First-principles data

* clean Y2O3(111) slab with the bixbyite structure, reaction YCl3(CH3CN)2* + 3 H* (on O) → Y vacancy holding 3 H + YCl3(CH3CN)2(g) at a top Y atom (originally bonded to 5 O), simulation cell with a 1.94 nm² cross-section parallel to the surface: HSE06-D3(BJ)//r2SCAN+rVV10 (remark: not checked against measurements; a state may be metastable) ΔE_des of the etch product 6.14 eV
* α-AlF3(01-12) with one added AlF3 unit, reaction Al(CF3COO)2* + F* → AlF(CF3COO)2(g) at the added Al atom (originally bonded to 5 F), 1.92 nm² cell: r2SCAN+rVV10 (remark: not checked against measurements) ΔE_des of the etch product 4.54 eV
* β-ZrF4(100) with one extra ZrF4 unit, reaction Zr(dmae)* + 3 F* → ZrF3(dmae)(g) (dmae = 2-dimethylaminoethoxide) at the added Zr atom (originally bonded to 6 F), simulation cell with a 1.54 nm² cross-section parallel to the surface: r2SCAN+rVV10 (remark: not checked against measurements) ΔE_des of the etch product 2.88 eV
* F-terminated m-HfO2(-111) (18.3 F nm⁻²), reaction Hf(SCH3)4* → Hf vacancy + Hf(SCH3)4(g) at a top Hf atom (originally bonded to 6 F; already out on the surface, 6.3 Å from its lattice site), for a reconstructed variant of the surface, lateral cell area 1.31 nm²: HSE06-D3(BJ)//r2SCAN+rVV10 (remark: not checked against measurements; includes a rearrangement of the surface; the surface has many rebuilt forms, and lower ones may exist; the surface is metastable, as it has a lower form) ΔE_des of the etch product 3.95 eV